DFT results

Task: estimate the r2SCAN with semicore states result for an O atom (bonded to 3 In and 1 Zn at 1.96 to 2.36 Å) in amorphous InGaZnO₄ quenched at 3 K/ps (quenched structure 4, no defects) (remark: such values missed their lab check; a learned potential made the glass).
Answer: C_Q (e²qQ/h) of ¹⁷O -2.29 MHz

Task: estimate the r2SCAN ΔSCF on r2SCAN+rVV10 geometries result for a Zr atom (in C4H14N3Zr; bonded to 3 N, and to 2 O of the surface) of the adsorbed product of the step O-Zr(NMe2)3* + NH3 → O-Zr(NH2)(NMe2)2* + HNMe2 (earlier: Zr(NMe2)4 binds at O-H and loses NMe2 as HNMe2) on α-cristobalite SiO₂(101) with 4.9 Q³ silanols/nm² (coverage = 0.61/nm2) (remark: not checked against measurements; the product may have lower forms; less sure for a transition metal in a compound).
Answer: core-level Zr 3d5/2 binding-energy shift (relative to Zr bonded to 4 N in gaseous Zr(NMe2)4) 1.03 eV, initial-state part of the Zr 3d5/2 shift (relative to Zr bonded to 4 N in gaseous Zr(NMe2)4) 1.30 eV and final-state (screening) part of the Zr 3d5/2 shift (relative to Zr bonded to 4 N in gaseous Zr(NMe2)4) -0.27 eV

Q: What does r2SCAN ΔSCF on r2SCAN+rVV10 geometries give for a surface Ru atom (bonded to O and 9 Ru, and to O of the adsorbate; 1.1 Å below the adsorbate-free surface's top heavy atom) beside intact adsorbed Si(OEt)4 on Ru(0001), with a quarter layer of O in hcp hollows (2×2) (coverage 0.99 per nm²) (remark: its lab check passed, but had no case like this)?
A: The Ru 3d5/2 binding energy (referenced to the Fermi level, calibrated to one measured line) is 280.15 eV, the ΔBE(Ru 3d5/2) vs. the substrate peak is 0.16 eV, the Ru 3d5/2 core-level shift excluding final-state screening, relative to the same line of the substrate is 0.22 eV and the Ru 3d5/2 XPS shift due to final-state effects, measured from the substrate's own peak is -0.06 eV.

Q: What does r2SCAN+rVV10 give for an N atom (bonded to 2 C and Ti; one of 2 alike) of intact adsorbed Ti(NMe2)4 on Ir(111), with a quarter layer of O in fcc hollows (2×2) (coverage 0.98 per nm²) (remark: partly dissociated, with a bond stretched by over 18%)?
A: The N-C bond distance is 1.45 angstrom, the N-Ti bond distance is 1.93 angstrom and the vertical distance above the highest heavy atom of the adsorbate-free surface is 2.6 angstrom.

Task: estimate the HSE06 result for a V_O-Hᵢ pair in ZrSiO₄ (I4₁/amd) (lowest-energy configuration for each charge state) (remark: not checked against measurements).
Answer: lowest principal value of the defect elastic dipole, q = -1, Fermi energy at the valence-band maximum (expansion positive) -7.6 eV, middle of the three eigenvalues of the elastic dipole P, charge state q = -1, Fermi level pinned at the VBM, P > 0 for expansion -0.5 eV and P_1 in the -1 charge state for E_F = E_v (elastic dipole principal values ordered P_1 ≥ P_2 ≥ P_3, positive for dilatation of the crystal) 5.8 eV

Task: estimate the RPBE on r2SCAN geometries result for Al_i in amorphous Ru₄₆W₂₈N₂₆ (initially placed in the largest voids and relaxed, averaged over sites) (remark: not checked against measurements; a learned potential made the glass; the glass settled further at some sites).
Answer: dissolution energy relative to bulk Al -0.45 eV

Q: What does transition-state theory on optB88-vdW//r2SCAN+rVV10 give for the reaction [C2H3O2]* + Mo(C6H6)2 → [C2H3O2]Mo(C6H6)* + C6H6 at a full inhibitor layer of acetic acid (bound by AcOH + OH* → C2H3O2* + H2O; 5.4 per nm²) on amorphous Al2O3 with 7.2 OH per nm² (1.11 nm² cell, gas at 10 Pa) (remark: not checked against measurements; a structure isn't fully relaxed; from a constrained structure, not a true saddle; one patch of a glass that a learned potential made; the reference layer relaxed to a lower form; the slab has a lower form; with estimated vibrations)?
A: The log10 of the site-normalized net reaction rate in s⁻¹ at 150 °C, with competing channels neglected is -9.6, the log10 of the site-normalized net reaction rate in s⁻¹ at 250 °C, with competing channels neglected is -7.2 and the log10 of the site-normalized net reaction rate in s⁻¹ at 350 °C, with competing channels neglected is -5.8.

Q: What does r2SCAN ΔSCF on r2SCAN+rVV10 geometries give for an O atom (bonded to H and C, and to Hf of the surface; donating an H bond to O) of intact adsorbed acetylacetone (enol) on surface-hydroxylated m-HfO₂(1̄11) (2.3 OH_t and 2.3 OH_br per nm²) (coverage = 0.76/nm2) (remark: its lab check passed, but had no case like this; at best metastable, as a reacted form is lower; a bond of the surface opens)?
A: The O 1s BE (vs. E_vac of the adsorbate-free surface, one-point calibration to experiment) is 537.41 eV, the ΔBE(O 1s) vs. the substrate peak is 2.20 eV, the O 1s core-level shift excluding final-state screening, relative to the same line of the substrate is 1.12 eV and the O 1s XPS shift due to final-state effects, measured from the substrate's own peak is 1.08 eV.

Task: estimate the optB86b-vdW on r2SCAN geometries result for Cu migration by the vacancy mechanism in NiAl (Pm-3m) (on Ni's site, paired with a vacancy of Ni, rich limits set by the pure elements or spontaneous vacancies, ignoring other compounds) (remark: the same calculation in r2SCAN missed its lab check; an upper bound; diffusion in real samples may be far faster).
Answer: activation energy of diffusion with equilibrium vacancies, Ni-rich 3.57 eV and activation energy of diffusion with equilibrium vacancies, Al-rich 2.51 eV

Task: estimate the r2SCAN+rVV10 result for polar o-HfO₂ with 6.25% of the cations replaced by Y and 1.56% of the O sites left vacant as compensation ((001) layer biaxially strained by 0%, one Hf₃₀Y₂O₆₃ quasirandom cell, no configurational averaging).
Answer: effective coordination number around Y 6.4, average bond distance of Y to its bonded neighbors 2.254 angstrom, effective coordination number around Hf 6.7, average bond distance of Hf to its bonded neighbors 2.129 angstrom, effective coordination number around O 3.4 and average bond distance of O to its bonded neighbors 2.133 angstrom

Task: estimate the r2SCAN-D4//PBE0-D3(BJ) result for the gas-phase reaction As(OH)2 → As(OH) + OH (remark: not checked against measurements).
Answer: reaction enthalpy for bond cleavage at 298 K 341.8 kJ mol⁻¹

Task: estimate the transition-state theory on HSE06-D3(BJ)//r2SCAN+rVV10 (no better than guessing on published processes) result for the initial uptake of Hf(NO3)4 with no inhibitor on Cu with native oxide, represented by Cu₂O(100) bearing 5.6 bridging OH/nm², compared to a-SiO₂ bearing 4.1 OH/nm² (P_prec = 10 Pa) (remark: r2SCAN+rVV10 missed its lab check on sticking probabilities; first steps on ideal surfaces, not a film's selectivity; one patch of a glass that a learned potential made; the slab has a lower form; this approach missed its lab check on selectivity).
Answer: lg of the uptake rate on surface-oxidised Cu relative to that on SiO₂, at 150 °C 3.4, lg of the uptake rate on surface-oxidised Cu relative to that on SiO₂, at 250 °C 4.0 and lg of the uptake rate on surface-oxidised Cu relative to that on SiO₂, at 350 °C 4.3

Task: estimate the r2SCAN-D4//ωB97X-D3(BJ) result for the gas-phase electron-impact dissociative ionization HfCl₃(NCO) + e⁻ → Cl⁺ + HfCl₂(NCO) + 2e⁻ (remark: not checked against measurements).
Answer: thermodynamic threshold energy at 0 K 18.31 eV

Q: What does rev-vdW-DF2 give for AlCl₄ adsorbed on the Al/Ir-terminated IrAl(110) surface?
A: The sum of net atomic Bader charges over the adsorbate is -0.62 e, the ΔΦ_ads at an area of 1.02 nm² per adsorbate is 0.36 eV and the highest adsorbate normal-mode frequency (harmonic approximation) is 560 cm⁻¹.

Q: What does ωB97M-V//ωB97X-D3(BJ) give for gaseous NiOBr (name: bromooxonickel)?
A: The ΔE for anion relaxation from the neutral equilibrium structure is -0.02 eV.

Task: estimate the r2SCAN+rVV10 result for Hf₀.₅Zr₀.₅O₂ in the tetragonal P42/nmc phase with 6.25% germanium substitution on the cation sublattice (epitaxial constraint: polar phase (001), biaxial strain +2%, orientation of lowest energy for this phase, 1 SQS, Hf₁₅Zr₁₅Ge₂O₆₄) (remark: the tetragonal cell is distorted, and is tetragonal only on average).
Answer: mean Born charge of germanium 3.97 e, mean Born charge of hafnium 5.16 e, mean Born charge of zirconium 5.24 e and mean Born charge of oxygen -2.56 e

Task: estimate the r2SCAN on HSE06 geometries result for N on C's site next to a vacancy of C in 4H-SiC (P63mc) (4H polytype, charge 0, spin 1/2, on the hexagonal site of C and the quasi-cubic site of C, about Cs symmetry, nucleus: C with 4 Si at 1.87 to 2.01 Å, 3.43 Å from the atom with the most spin, mean of 2 alike).
Answer: Voronoi atomic spin population ρ 0.048 electrons

Q: What does r2SCAN+rVV10 give for TiBr4 adsorbed on amorphous Si3N4 with 4.3 NH2 and 4.3 NH per nm² (1.16 nm² cell) (remark: includes a surface proton's move; one patch of a glass that a learned potential made; the slab has a lower form)?
A: The shortest Ti–N distance between the molecule and the surface (Ti in the molecule, N in the surface) is 1.83 angstrom, the max. Δd/d_0 of the molecule's Ti-Br bonds on adsorption is 11 % and the net molecular charge in the adsorbed state (Bader partitioning) is -0.46 e.

Task: estimate the r2SCAN+rVV10 result for Al/V co-substituted ZrO₂ (monoclinic, P21/c) with cation fractions of 6.25% and 6.25%, respectively (σ = 0, single SQS configuration, Zr₂₈Al₂V₂O₆₄).
Answer: angle between the a and c axes of the monoclinic cell (β) 98.4 degrees and volume per cation site 34.62 Å3

Q: What does ωB97M-V//ωB97X-D3(BJ) give for the gas-phase conversion of MoOF₄ to MoOClF₃ via protonolysis by HCl with release of HF (remark: this method missed its lab check on activation energies; part of the path wasn't followed, so the barrier may be higher)?
A: The enthalpic barrier at 298 K from infinitely separated reactants along the singlet reaction path is 46.2 kJ mol⁻¹.

Task: estimate the rev-vdW-DF2 result for the reaction cyclo[CH(SiI3)CHCHCHCH]* → cyclo[CH(SiI2)CHCHCHCH]* + I* on Si-terminated C49-TiSi2(021) (axes a < c < b) (remark: this method missed its lab check).
Answer: activation energy (E_a) relative to the adsorbed reactant state 0.44 eV and E_TS relative to the gas-phase reactant -0.93 eV

Q: What does rev-vdW-DF2 on r2SCAN+rVV10 geometries give for one He atom in porous low-k organosilicate glass (SiCOH) with two methyl groups per three Si atoms (simulated as Si₂₇C₁₈O₄₅H₅₄) (single-cell bottleneck, center-to-nearest-atom distance 2.55 Å in the pristine glass, closest approach 2.63 Å between He and H) (remark: not checked against measurements; the glass is a bond-switching model)?
A: The activation energy of permeability (peak of the lowest-barrier path across the glass, gas-phase reference) is -0.02 eV and the migration energy E_m (deepest site to the peak of the lowest-barrier path across the glass) is 0.02 eV.

Task: estimate the PBEsol ΔSCF on r2SCAN geometries result for a Cu_Zn-Znᵢ pair in ZnO (charge +1, atom: O with 1 Cu at 1.84 Å and 4 Zn at 2.03 to 2.24 Å, 1.8 Å from the defect) (remark: such values missed their lab check).
Answer: O 1s core-level shift relative to the perfect crystal 0.86 eV

Q: What does a collision-limit estimate on CCSD(T)//PBE0-D3(BJ) with Lindemann falloff give for the gas-phase reaction Al(CH3)2I → Al(CH3)I + CH3 (remark: not checked against measurements)?
A: The log10 of the upper-bound first-order rate constant (s⁻¹) at 300 °C under 100 Pa of N₂ is -12.8.